Relaxed structures from a DFT study of Be on Al's site at the As core of the 30° Shockley partial in AlAs (F-43m)

They can include metastable forms and reference structures, such as a clean host or a free molecule. Learned potentials proposed many of the starting structures, and made any amorphous part.

The defect in the dipole's cell (Al287As288Be, charge -3), relaxed in r2SCAN:
576
Lattice="21.4726 -19.6914 0.9582 20.3661 19.6914 -0.876 0 0 16.0645" pbc="T T T"
As 12.51 9.403 -0.382
Al 14.843 10.217 -0.257
Al 28.775 10.254 -0.309
As 17.213 6.133 -0.212
As 24.189 6.136 -0.179
Al 19.533 6.948 -0.177
Al 26.499 6.955 -0.232
As 19.515 9.408 -0.188
As 26.471 9.409 -0.232
Al 21.836 10.228 -0.181
As 14.872 12.685 -0.23
Al 17.205 13.504 -0.153
Al 24.162 13.513 -0.167
Al 24.255 3.679 -0.124
As 21.842 12.686 -0.141
As 17.264 15.964 -0.061
As 24.191 15.967 -0.085
Al 15.162 0.383 0.023
Al 19.597 16.802 -0.034
Al 26.903 -2.864 0.218
As 12.903 -0.409 0.173
Al 13.005 -2.857 0.273
As 29.341 -6.957 0.38
As 31.69 -3.599 0.367
Al 10.757 -6.288 0.467
Al 31.67 -6.087 0.47
As 10.785 -3.89 0.477
As 8.409 -7.002 0.604
Al 6.138 -2.875 0.738
Al 34.045 -2.821 0.826
As 6.206 -0.421 0.958
Al 3.956 0.424 0.996
As 41.23 -0.425 1.074
Al 38.948 0.413 1.133
As 34.21 -0.375 1.227
As 4.241 2.879 1.223
Al 6.627 3.632 1.31
As 6.663 6.115 1.388
Al 34.543 3.752 1.482
As 34.584 6.199 1.523
Al 9.013 6.908 1.549
As 32.233 3.023 1.635
Al 11.345 10.254 1.603
As 11.444 2.652 1.662
As 13.698 6.104 1.699
Al 29.954 7.014 1.658
As 29.942 9.454 1.678
As 9.738 -0.573 1.807
Al 13.704 3.62 1.769
Al 27.72 3.686 1.826
As 20.71 6.136 1.837
As 27.662 6.145 1.77
Al 16.02 6.933 1.782
Al 23.025 6.954 1.829
As 16.018 9.401 1.762
As 22.999 9.411 1.822
Al 18.344 10.221 1.818
Al 25.315 10.235 1.785
As 25.316 12.688 1.822
As 30.078 -0.429 1.915
As 18.461 2.861 1.879
As 25.418 2.859 1.89
Al 20.77 3.676 1.894
As 18.362 12.684 1.856
Al 20.688 13.508 1.876
Al 23.056 16.806 1.943
As 23.254 -0.421 2.039
Be 11.788 0.357 1.986
Al 18.613 0.405 2.029
Al 25.557 0.402 2.002
As 20.733 15.967 1.963
As 16.335 -0.418 2.053
As 18.746 -16.815 2.212
Al 21.066 -15.985 2.178
As 21.079 -3.691 2.18
Al 16.435 -2.868 2.19
Al 23.393 -2.876 2.18
As 21.139 -13.523 2.251
Al 16.527 -12.686 2.312
Al 23.467 -12.707 2.262
As 16.53 -10.232 2.338
As 23.49 -10.244 2.284
Al 18.844 -9.418 2.288
Al 25.822 -9.438 2.331
As 18.822 -6.962 2.271
As 25.811 -6.974 2.296
Al 14.19 -6.155 2.335
Al 21.136 -6.147 2.25
As 14.153 -3.711 2.275
As 28.096 -3.692 2.267
Al 30.418 -2.833 2.303
Al 32.21 0.67 2.301
Al 28.14 -6.153 2.364
Al 9.614 -2.959 2.421
As 30.496 -10.292 2.463
Al 11.907 -9.469 2.454
As 11.908 -7.044 2.47
As 32.838 -6.952 2.509
Al 7.263 -6.167 2.629
Al 35.181 -6.164 2.726
As 7.284 -3.725 2.7
As 35.236 -3.701 2.816
Al 37.591 -2.889 2.916
Al 7.64 0.308 2.905
As 2.782 -0.422 2.967
Al 0.516 0.421 3.027
As 37.807 -0.433 3.127
Al 35.509 0.371 3.224
As 7.845 2.78 3.302
As 35.659 2.853 3.449
Al 10.232 3.538 3.572
As 10.189 6.048 3.577
Al 33.43 7.015 3.551
As 12.513 9.41 3.633
Al 31.141 3.832 3.676
As 31.101 6.265 3.666
Al 12.507 6.924 3.679
Al 28.782 10.261 3.701
As 14.951 2.849 3.808
As 28.886 2.863 3.823
As 17.214 6.132 3.803
As 24.191 6.138 3.836
Al 19.533 6.947 3.838
Al 26.501 6.966 3.782
As 19.517 9.408 3.827
As 26.474 9.419 3.782
Al 14.845 10.227 3.758
Al 21.838 10.23 3.835
As 14.869 12.696 3.788
Al 24.168 13.519 3.842
As 12.797 -0.398 3.946
As 21.943 2.858 3.914
Al 17.26 3.668 3.867
Al 24.249 3.679 3.89
As 21.848 12.688 3.872
Al 17.204 13.509 3.868
As 24.209 15.973 3.918
As 26.69 -0.421 4.042
Al 15.081 0.384 4.009
Al 22.074 0.401 4.033
Al 28.991 0.384 3.96
As 17.26 15.97 3.966
Al 19.596 16.804 3.988
As 19.775 -0.415 4.055
As 22.213 -16.809 4.177
Al 17.595 -15.994 4.237
Al 24.558 -15.989 4.191
As 17.595 -3.687 4.212
As 24.575 -3.698 4.21
Al 19.898 -2.87 4.176
Al 26.896 -2.87 4.243
Al 12.968 -2.825 4.248
As 17.667 -13.529 4.305
As 24.627 -13.524 4.269
Al 19.984 -12.706 4.268
Al 26.975 -12.734 4.339
As 26.999 -10.258 4.349
As 20.002 -10.244 4.293
Al 22.323 -9.428 4.29
As 15.345 -6.961 4.346
As 22.308 -6.968 4.266
Al 24.631 -6.156 4.29
Al 17.652 -6.139 4.278
Al 15.369 -9.41 4.356
Al 29.336 -9.439 4.448
As 29.345 -6.956 4.395
As 10.72 -3.767 4.445
As 31.703 -3.593 4.379
As 13.062 -10.235 4.461
Al 10.735 -6.191 4.462
Al 31.674 -6.085 4.484
As 8.413 -6.99 4.613
Al 6.16 -2.857 4.738
Al 34.081 -2.854 4.83
As 6.254 -0.4 4.858
Al 32.277 0.67 4.891
Al 3.99 0.42 4.952
As 41.213 -0.422 5.115
Al 38.919 0.409 5.177
As 4.256 2.876 5.225
As 34.411 -0.445 5.266
Al 6.646 3.623 5.295
As 6.669 6.109 5.388
Al 34.565 3.758 5.48
As 34.593 6.204 5.533
Al 9.016 6.903 5.552
Al 11.346 10.254 5.618
As 9.462 -0.552 5.749
As 11.433 2.8 5.677
As 32.276 3.001 5.655
As 13.704 6.128 5.715
Al 29.95 7.036 5.69
As 29.937 9.477 5.703
Al 13.742 3.653 5.784
Al 27.712 3.695 5.815
As 27.66 6.156 5.784
Al 16.029 6.944 5.796
Al 23.023 6.952 5.845
As 16.023 9.41 5.776
As 22.998 9.409 5.839
Al 18.351 10.226 5.832
Al 25.313 10.235 5.801
As 25.31 12.686 5.836
As 18.453 2.86 5.897
As 25.411 2.863 5.902
Al 20.766 3.673 5.913
As 20.708 6.133 5.854
As 18.372 12.687 5.87
Al 20.699 13.513 5.889
As 30.272 -0.364 5.959
Al 11.664 0.338 5.99
Al 18.571 0.403 6.038
Al 25.525 0.404 6.029
As 20.755 15.972 5.974
Al 23.085 16.812 5.951
As 16.268 -0.409 6.056
As 23.231 -0.424 6.058
As 18.74 -16.817 6.23
Al 21.064 -15.989 6.195
As 21.074 -3.692 6.196
Al 16.405 -2.86 6.207
Al 23.387 -2.878 6.198
As 21.14 -13.526 6.268
Al 16.533 -12.68 6.326
Al 23.469 -12.708 6.279
As 23.494 -10.243 6.3
Al 18.845 -9.416 6.305
Al 25.826 -9.432 6.343
As 18.821 -6.961 6.286
As 25.821 -6.965 6.31
Al 14.167 -6.124 6.348
Al 21.134 -6.148 6.267
As 14.108 -3.675 6.278
As 28.122 -3.671 6.28
Al 30.449 -2.796 6.316
As 16.533 -10.228 6.353
Al 28.152 -6.139 6.378
Al 9.551 -2.854 6.43
As 30.499 -10.296 6.476
Al 11.889 -9.407 6.474
As 11.866 -6.961 6.489
As 32.836 -6.952 6.527
Al 7.254 -6.168 6.637
As 7.267 -3.735 6.708
Al 35.179 -6.163 6.752
As 35.225 -3.699 6.858
Al 37.579 -2.881 6.942
Al 7.55 0.367 6.877
As 2.861 -0.416 6.971
Al 0.574 0.415 7.036
As 37.759 -0.422 7.181
Al 35.462 0.434 7.307
As 7.813 2.817 7.327
As 35.66 2.893 7.475
Al 10.19 3.573 7.617
As 10.181 6.071 7.6
Al 33.426 7.013 7.556
Al 31.118 3.768 7.666
As 31.111 6.218 7.669
Al 12.508 6.927 7.701
As 12.514 9.412 7.651
Al 28.777 10.281 7.722
As 14.944 2.855 7.835
As 28.852 2.887 7.828
As 17.211 6.134 7.821
Al 26.5 6.966 7.8
As 19.518 9.41 7.844
As 26.474 9.422 7.8
Al 14.849 10.223 7.774
As 14.878 12.69 7.803
Al 29.023 0.436 7.91
As 21.945 2.858 7.932
Al 17.261 3.67 7.887
Al 24.253 3.681 7.908
As 24.19 6.139 7.854
Al 19.533 6.948 7.855
Al 21.839 10.232 7.851
As 21.852 12.692 7.89
Al 17.212 13.507 7.88
Al 24.173 13.522 7.862
As 24.217 15.979 7.942
As 26.724 -0.412 8.027
Al 22.06 0.4 8.048
As 17.276 15.967 7.972
Al 19.613 16.803 7.998
As 12.778 -0.416 8.112
As 19.759 -0.416 8.058
Al 15.078 0.396 8.056
As 22.226 -16.812 8.186
Al 24.569 -15.994 8.195
As 17.584 -3.687 8.218
As 24.583 -3.693 8.222
Al 19.889 -2.871 8.188
Al 17.605 -15.986 8.258
As 17.671 -13.523 8.321
As 24.633 -13.528 8.282
Al 19.988 -12.704 8.285
Al 26.978 -12.731 8.341
As 20.006 -10.243 8.307
Al 22.327 -9.427 8.305
As 15.335 -6.955 8.35
As 22.312 -6.966 8.28
Al 24.636 -6.153 8.303
Al 17.645 -6.141 8.289
Al 12.937 -2.859 8.292
Al 26.905 -2.864 8.251
As 26.999 -10.257 8.359
Al 15.363 -9.407 8.366
As 29.343 -6.959 8.411
As 31.691 -3.6 8.4
As 13.053 -10.229 8.459
Al 29.336 -9.442 8.461
Al 10.697 -6.104 8.5
Al 31.671 -6.088 8.502
As 10.637 -3.651 8.504
As 8.4 -6.97 8.634
Al 6.178 -2.877 8.757
Al 34.046 -2.822 8.859
As 6.349 -0.419 8.894
Al 4.06 0.413 8.981
As 41.258 -0.425 9.113
Al 38.969 0.411 9.171
As 4.255 2.876 9.242
As 34.207 -0.377 9.261
Al 6.62 3.669 9.312
As 6.661 6.142 9.404
Al 34.543 3.752 9.51
As 34.586 6.2 9.544
Al 9.012 6.917 9.579
Al 11.348 10.257 9.637
As 11.405 2.791 9.701
As 32.234 3.024 9.665
As 13.697 6.118 9.737
Al 29.954 7.026 9.688
As 29.938 9.469 9.708
Al 13.729 3.642 9.814
As 27.663 6.151 9.801
Al 16.025 6.939 9.816
As 16.02 9.407 9.795
Al 18.348 10.226 9.85
Al 25.313 10.237 9.818
As 30.077 -0.43 9.946
As 18.453 2.86 9.914
As 25.419 2.861 9.92
Al 20.766 3.674 9.928
Al 27.72 3.69 9.856
As 20.707 6.134 9.87
Al 23.023 6.953 9.862
As 22.998 9.411 9.855
As 18.37 12.689 9.889
As 25.311 12.689 9.858
Al 20.697 13.514 9.907
Al 25.555 0.404 10.029
As 20.754 15.974 9.995
Al 23.085 16.814 9.973
As 16.285 -0.415 10.074
As 23.251 -0.421 10.061
Al 18.582 0.402 10.051
As 18.756 -16.817 10.244
Al 21.077 -15.99 10.208
As 21.077 -3.691 10.204
Al 16.407 -2.868 10.219
Al 23.391 -2.877 10.208
Al 11.595 0.346 10.153
As 21.146 -13.527 10.282
Al 16.528 -12.683 10.34
Al 23.474 -12.711 10.292
As 23.494 -10.248 10.315
Al 18.845 -9.417 10.317
As 18.821 -6.962 10.294
As 25.814 -6.975 10.326
Al 21.136 -6.148 10.278
As 14.109 -3.69 10.301
As 28.097 -3.693 10.299
Al 30.419 -2.833 10.335
Al 32.208 0.671 10.332
As 16.53 -10.229 10.361
Al 25.825 -9.44 10.358
Al 28.142 -6.155 10.395
Al 14.169 -6.137 10.365
As 30.499 -10.285 10.496
Al 11.886 -9.406 10.473
As 11.861 -6.958 10.484
As 32.84 -6.95 10.543
Al 9.561 -2.846 10.616
Al 7.256 -6.166 10.669
As 7.269 -3.729 10.749
Al 35.184 -6.163 10.759
As 35.24 -3.699 10.848
Al 37.596 -2.888 10.946
As 2.879 -0.412 10.986
Al 7.491 0.403 10.956
Al 0.581 0.413 11.053
As 9.643 -0.529 11.229
As 37.811 -0.432 11.156
Al 35.512 0.371 11.253
As 7.773 2.854 11.336
As 35.662 2.854 11.476
Al 10.164 3.558 11.65
As 10.175 6.062 11.622
Al 33.429 7.015 11.564
Al 31.141 3.832 11.705
As 31.101 6.265 11.693
Al 12.501 6.921 11.723
As 12.512 9.408 11.669
Al 28.78 10.258 11.738
As 17.211 6.132 11.838
Al 26.5 6.965 11.814
As 26.472 9.418 11.815
Al 14.844 10.225 11.792
As 14.87 12.696 11.821
As 14.948 2.842 11.855
As 21.945 2.857 11.944
As 28.886 2.863 11.853
Al 17.262 3.669 11.906
Al 24.25 3.678 11.921
As 24.19 6.137 11.868
Al 19.533 6.947 11.872
As 19.516 9.408 11.86
Al 21.837 10.23 11.868
As 21.848 12.689 11.907
Al 17.205 13.509 11.899
Al 24.168 13.519 11.881
Al 28.99 0.384 11.99
As 17.264 15.971 11.996
As 24.208 15.976 11.966
Al 19.601 16.806 12.016
As 19.777 -0.417 12.066
As 26.688 -0.422 12.07
Al 15.148 0.384 12.103
Al 22.076 0.4 12.054
As 22.227 -16.813 12.207
Al 24.568 -15.995 12.217
As 17.595 -3.691 12.226
As 24.575 -3.7 12.238
Al 19.898 -2.872 12.199
As 12.873 -0.433 12.19
Al 17.6 -15.995 12.265
As 17.669 -13.529 12.332
As 24.633 -13.529 12.3
Al 19.987 -12.708 12.297
As 20.003 -10.246 12.321
Al 22.325 -9.43 12.319
As 22.308 -6.969 12.294
Al 24.632 -6.159 12.32
Al 17.652 -6.144 12.3
Al 12.972 -2.88 12.338
Al 26.895 -2.871 12.273
Al 26.974 -12.724 12.367
As 26.999 -10.251 12.381
Al 15.369 -9.412 12.378
As 15.344 -6.962 12.361
As 29.345 -6.954 12.428
As 31.703 -3.592 12.411
As 13.061 -10.235 12.455
Al 29.337 -9.438 12.483
Al 10.73 -6.19 12.545
Al 31.675 -6.084 12.517
As 10.701 -3.764 12.579
As 8.409 -6.994 12.654
Al 6.163 -2.87 12.786
Al 34.081 -2.853 12.861
Al 32.274 0.671 12.92
As 6.293 -0.409 12.958
Al 4.019 0.417 13.034
As 41.231 -0.42 13.126
Al 38.931 0.41 13.198
As 34.409 -0.444 13.293
As 4.245 2.879 13.27
Al 6.611 3.671 13.345
As 6.658 6.142 13.43
Al 34.565 3.757 13.505
As 34.592 6.203 13.552
Al 9.011 6.91 13.604
As 11.388 2.754 13.725
As 32.275 3.001 13.684
Al 29.949 7.024 13.721
As 29.939 9.461 13.734
Al 11.345 10.255 13.653
Al 13.72 3.618 13.833
Al 27.711 3.69 13.846
As 13.689 6.1 13.753
As 27.658 6.149 13.814
Al 16.017 6.93 13.832
As 16.016 9.399 13.809
Al 25.311 10.227 13.835
As 18.464 2.86 13.929
As 25.411 2.86 13.933
Al 20.773 3.675 13.944
As 20.709 6.134 13.886
Al 23.024 6.95 13.877
As 22.995 9.407 13.871
Al 18.344 10.219 13.865
As 18.366 12.682 13.902
As 25.304 12.677 13.876
Al 20.691 13.509 13.923
As 30.27 -0.364 13.99
As 20.742 15.969 14.009
Al 23.067 16.81 13.992
As 16.353 -0.424 14.103
As 23.232 -0.425 14.083
Al 18.629 0.405 14.074
Al 25.525 0.402 14.057
Al 21.069 -15.99 14.225
As 21.075 -3.693 14.221
Al 16.439 -2.876 14.238
Al 23.388 -2.879 14.226
Al 11.644 0.315 14.226
As 18.744 -16.816 14.26
As 21.141 -13.526 14.299
Al 23.471 -12.709 14.309
As 23.493 -10.244 14.332
Al 18.845 -9.417 14.332
As 18.821 -6.963 14.311
As 25.82 -6.967 14.344
Al 21.135 -6.149 14.294
As 14.152 -3.71 14.328
As 28.121 -3.67 14.312
Al 30.448 -2.796 14.348
Al 16.532 -12.683 14.353
As 16.532 -10.231 14.377
Al 25.826 -9.434 14.379
Al 14.191 -6.157 14.387
Al 28.151 -6.138 14.411
As 30.497 -10.291 14.515
Al 11.906 -9.47 14.491
As 11.908 -7.045 14.5
As 32.836 -6.951 14.559
Al 7.251 -6.193 14.682
Al 9.571 -3 14.655
Al 35.178 -6.163 14.784
As 7.247 -3.756 14.768
As 35.224 -3.699 14.888
Al 37.577 -2.88 14.97
As 2.833 -0.417 15.014
Al 7.374 0.401 15.047
Al 0.553 0.418 15.066
As 37.757 -0.419 15.2
As 9.559 -0.614 15.301
Al 35.46 0.437 15.333
As 7.79 2.837 15.357
As 35.657 2.897 15.505
As 10.176 6.045 15.64
Al 33.433 6.988 15.587
Al 10.207 3.534 15.712
Al 31.117 3.761 15.698
As 31.111 6.209 15.701
Al 12.499 6.916 15.739
Al 29.021 0.433 15.943
As 14.958 2.843 15.866
As 28.85 2.883 15.861
Al 17.265 3.67 15.916
As 21.95 2.857 15.964
As 19.789 -0.418 16.101
As 26.72 -0.413 16.06
Al 22.081 0.4 16.085
As 22.218 -16.81 16.224
Al 24.559 -15.99 16.24
Al 19.905 -2.873 16.221
Al 17.603 -15.985 16.288
As 24.628 -13.525 16.318
Al 19.986 -12.703 16.314
As 20.002 -10.241 16.339
Al 22.324 -9.426 16.336
As 22.309 -6.965 16.311
Al 24.633 -6.153 16.336
Al 17.657 -6.148 16.323
As 17.606 -3.696 16.254
As 24.58 -3.693 16.254
As 17.668 -13.521 16.352
Al 26.974 -12.732 16.395
As 26.997 -10.257 16.401
Al 15.371 -9.426 16.399
As 15.353 -6.977 16.387
As 13.066 -10.263 16.489
Al 29.333 -9.439 16.498
